## an O vacancy with added H near the interface of amorphous Al2O3 on bixbyite In2O3(001), 4.7 Å into the bixbyite In2O3 from interface 1
DFT-r2SCAN results
remark: one site in one model; one charge is only metastable; the passivant doesn't stay bonded at the defect; its depth differs with its charge; the same calculation in HSE06 missed its lab check
EV-referenced ε(+3/+2) of bixbyite In2O3: 1.98 eV